Computed values

## tetragonal Ir2PtAl3 in P4/mmm
SevenNet-l3i5 (machine-learned potential) results
bulk modulus B: 221 GPa

## rhombohedral Ca2MnCl6 in R-3
r2SCAN+rVV10 results
bulk modulus B: 20 GPa

## MgLa2Te4 in R-3m
r2SCAN+D3(BJ) results
bulk modulus B: 27 GPa

## monoclinic HfTa2Se4 in C2/m
PET-OMat-S (machine-learned potential) results
bulk modulus B: 95 GPa

## monoclinic tungsten oxytetrafluoride in C2/c, on the lattice of ReOF4
rVV10 results
bulk modulus B: 20 GPa

## HoCsSe2 in R-3m
PET-OMat-S (machine-learned potential) results
bulk modulus B: 35 GPa

## rhombohedral KMg4Sb3 in R-3m
MACE-MPA-0 (machine-learned potential) results
bulk modulus B: 24 GPa

## tetragonal MgNi5Sn in P4/mmm
r²SCAN results
bulk modulus B: 144 GPa